DFT results

Formula & Symmetry & System & Method & Result \\
\hline
In$_{2}$GaP$_{2}$As(100) surface & I-4m2 & t$_{film}$ = 8.2 Å & MVS & E$_{vac}$ − E$_{VBM}$ 5.58 eV \\
Sc3AsSe & P21/m & - & GGA-PBEsol & E$_{f}$ -1.25 eV/atom \\